Computed values

formula & case & theory & shortest bond from adsorbate N to surface Ru [Å] & N-H bond length within the adsorbate [Å] & N-N bond length within the adsorbate [Å] \\
\hline
N2H4 adsorbed on Ru(0001) precovered with 1.9 chd per nm² & 1.59 nm² cell, chd: 1,3-cyclohexadiene & rev-vdW-DF2 & 2.20 & 1.03 & 1.47 \\